Q: What does PBEsol+D3 give for Cd3Zn5S8 (P3m1, trigonal)?
A: The directional harmonic mean hole mass ⟨1/mh*⟩⁻¹ is 0.536 m0.

Task: estimate the GW (G0W0@LDA) result for HfZrO4 (P-4m2, tetragonal).
Answer: theoretical min. direct gap 6.245 eV